First-principles data

alpha-Al2O3 (space group R-3c), interstitial Pt, charge -1, spin 1/2, about C1 symmetry, nucleus: O with 3 Al at 1.81 to 1.94 Å and 1 Pt at 2.23 Å, 2.23 Å from the atom with the most spin; HSE06 hybrid DFT (remark: this charge is never the stable one); local p-channel spin population (PAW-sphere projection) 0.118 electrons
near-interface Si vacancy in SiO2/Si0.75Ge0.25(110) with the Si0.75Ge0.25 strained to match Si, 0.8 Å into Si0.75Ge0.25 from interface no. 1, site having 1 O and 3 Si atoms as bonding partners; HSE06 hybrid DFT (remark: one site in one model; this method missed its lab check); isotropic HFCC (29Si) of the atom with the largest spin population, charge state -1 -459.1 MHz